Task: estimate the HSE06 on r2SCAN geometries result for Hf_Si at the (111) extrinsic stacking fault in cubic SiC [F-43m] (q = 0) (remark: not checked against measurements).
Answer: segregation energy (on the site nearest the fault plane, negative if bound) -0.207 eV

Task: estimate the DFT-r2SCAN result for lithium on the copper sublattice at the γus configuration for (111) slip by 1/6[11-2] in cubic Cu [Fm-3m] (remark: not checked against measurements).
Answer: segregation energy (on the site nearest the fault plane, negative if bound) -0.035 eV and change in the fault energy per 1% of sites (estimated for a dilute random solution) -2.0 mJ/m²

Q: What does PBEsol on r2SCAN geometries give for phosphorus on the ruthenium sublattice at the γus configuration for (0001) slip by 1/3[1-100] in hexagonal Ru [P63/mmc] (remark: not checked against measurements)?
A: The segregation energy (on the site nearest the fault plane, negative if bound) is -0.654 eV.

Q: What does RPBE on rescaled rev-vdW-DF2 geometries give for Ru in place of one Si atom 3.0 Å below the Co/Si-terminated CoSi(100) surface (remark: the same calculation in rev-vdW-DF2 missed its lab check on pure metals)?
A: The segregation energy (from the like site 4.4 Å deep, negative if this site is favored) is -0.08 eV.